Calculated properties

Q: What does r2SCAN+rVV10 give for VBr2Cl in Ama2 (on the lattice of TiBr2Cl)?
A: The density of states N(E) averaged over approximately E$_{F}$ ± 0.2 eV is 0.426 states/eV per atom, the spin polarisation near the Fermi level is 100 % and the maximum atom-resolved spin moment is 1.849 μ_B.

Task: estimate the r2SCAN result for Al$_{2}$Cu$_{4}$Ir in #166.
Answer: density of states N(E) averaged over approximately E$_{F}$ ± 0.2 eV 0.334 states/eV per atom

Q: What does PBEsol give for BiGa$_{2}$Mg$_{5}$ in #139?
A: The density of states N(E) averaged over approximately E$_{F}$ ± 0.2 eV is 0.413 states/eV per atom.

Task: estimate the PBEsol result for ScRhSnAl4 in P4/mmm (+1% biaxial strain in the (100) plane, other dimensions held).
Answer: density of states N(E) averaged over approximately E$_{F}$ ± 0.2 eV 0.353 states/eV per atom, E$_{strain}$ 2.765 meV atom⁻¹ and average in-plane stress (tensile positive) 2.419 GPa

Q: What does BLYP give for CdHg$_{2}$La in #225 (remark: doubtful)?
A: The density of states N(E) averaged over approximately E$_{F}$ ± 0.2 eV is 0.543 states/eV per atom and the mean Fermi velocity ⟨v$_{F}$⟩ is 7.060 10⁵ m/s.

Task: estimate the PBEsol result for Co$_{3}$CrS$_{4}$ in #215 (under biaxial strain of +2% in the (001) plane) (remark: doubtful: the average over energy may be far from the value at the Fermi level itself, and can even change the other way).
Answer: density of states N(E) averaged over approximately E$_{F}$ ± 0.2 eV 0.882 states/eV per atom

Task: estimate the HISS result for Y3Zn4Al2 in C2/m.
Answer: density of states N(E) averaged over approximately E$_{F}$ ± 0.2 eV 0.480 states/eV per atom

Task: estimate the rMGGAC result for NbO in Pm-3m (+1.5% uniaxial strain along [111], other dimensions held).
Answer: density of states N(E) averaged over approximately E$_{F}$ ± 0.2 eV 0.346 states/eV per atom

Task: estimate the LDA result for FeCoPt2 in P4/mmm (on the lattice of MoCoPt2).
Answer: density of states N(E) averaged over approximately E$_{F}$ ± 0.2 eV 0.820 states/eV per atom, mean Fermi velocity ⟨v$_{F}$⟩ 3.724 10⁵ m/s, spin polarisation near the Fermi level -44.34 % and maximum atom-resolved spin moment 2.920 μ_B

Q: What does vdW-DF2 give for FeSi in #14 (under uniaxial strain of +1.6% in the [100] direction)?
A: The density of states N(E) averaged over approximately E$_{F}$ ± 0.2 eV is 0.931 states/eV per atom, the spin polarisation near the Fermi level is -42.67 %, the maximum atom-resolved spin moment is 0.921 μ_B, the E$_{strain}$ is 2.454 meV atom⁻¹ and the σ$_{uniaxial}$ (tensile > 0) is 3.975 GPa.

Task: estimate the HSE06 result for VRe8 in I4/mmm.
Answer: density of states N(E) averaged over approximately E$_{F}$ ± 0.2 eV 0.688 states/eV per atom

Q: What does BLYP give for Al$_{4}$Cu$_{3}$Ru in #123?
A: The density of states N(E) averaged over approximately E$_{F}$ ± 0.2 eV is 0.353 states/eV per atom.

Task: estimate the PBEsol result for Mn$_{3}$Ru$_{5}$ in #139 (remark: not the ground state).
Answer: density of states N(E) averaged over approximately E$_{F}$ ± 0.2 eV 1.142 states/eV per atom, spin polarisation near the Fermi level 6.34 % and maximum atom-resolved spin moment 2.077 μ_B

Q: What does PBEsol give for a sheet of WMo2ReS8 (-2% uniaxial strain along a shortest lattice vector)?
A: The density of states N(E) averaged over approximately E$_{F}$ ± 0.2 eV is 0.554 states/eV per atom, the E$_{strain}$ is 2.876 meV atom⁻¹ and the 2D uniaxial stress σ (positive in tension) is -1.565 N/m.

Q: What does PBEsol give for Ga$_{2}$LaPt$_{2}$ in #129?
A: The density of states N(E) averaged over approximately E$_{F}$ ± 0.2 eV is 0.693 states/eV per atom.

Q: What does HSE06 give for GeMn$_{8}$ in #139 (under biaxial strain of +1.6% in the (001) plane)?
A: The density of states N(E) averaged over approximately E$_{F}$ ± 0.2 eV is 0.547 states/eV per atom, the E$_{strain}$ is 5.605 meV atom⁻¹ and the average in-plane stress (tensile positive) is 4.695 GPa.

Q: What does rev-vdW-DF2 give for Nb2MoSe4Te2 in P3m1?
A: The density of states N(E) averaged over approximately E$_{F}$ ± 0.2 eV is 0.823 states/eV per atom.

Q: What does LAK give for ordered Mo$_{1.5}$W$_{1.5}$Si in #155 (under biaxial strain of -1% in the (0001) plane) (remark: doubtful)?
A: The density of states N(E) averaged over approximately E$_{F}$ ± 0.2 eV is 0.414 states/eV per atom.

Q: What does optB88-vdW give for Bi$_{2}$Ga$_{2}$Te$_{5}$ in #164?
A: The density of states N(E) averaged over approximately E$_{F}$ ± 0.2 eV is 0.366 states/eV per atom.

Q: What does LDA+SOC give for AlCoSn in #107?
A: The density of states N(E) averaged over approximately E$_{F}$ ± 0.2 eV is 0.467 states/eV per atom.

Q: What does HISS give for Ag$_{5}$Sr in #216?
A: The density of states N(E) averaged over approximately E$_{F}$ ± 0.2 eV is 0.388 states/eV per atom, the G$_{Hill}$ is 14.02 GPa, the isotropic Young's modulus in the Voigt–Reuss–Hill (VRH) scheme is 38.99 GPa, the elastic stiffness coefficient c$_{11}$ is 75.10 GPa, the elastic stiffness coefficient c$_{12}$ is 51.18 GPa and the elastic stiffness coefficient c$_{44}$ is 15.60 GPa.

Q: What does LDA give for IrO$_{6}$Sr$_{2}$Zr in #12 (at 2 GPa)?
A: The density of states N(E) averaged over approximately E$_{F}$ ± 0.2 eV is 0.540 states/eV per atom and the maximum atom-resolved spin moment is 0.000 μ_B.

Q: What does rSCAN give for Heusler GaRu$_{2}$Ti?
A: The density of states N(E) averaged over approximately E$_{F}$ ± 0.2 eV is 0.829 states/eV per atom and the mean Fermi velocity ⟨v$_{F}$⟩ is 3.495 10⁵ m/s.

Task: estimate the LDA result for FeCoB2 in Amm2 (+3% biaxial strain in the (100) plane).
Answer: density of states N(E) averaged over approximately E$_{F}$ ± 0.2 eV 0.682 states/eV per atom, mean Fermi velocity ⟨v$_{F}$⟩ 2.075 10⁵ m/s, spin polarisation near the Fermi level -27.35 % and maximum atom-resolved spin moment 0.902 μ_B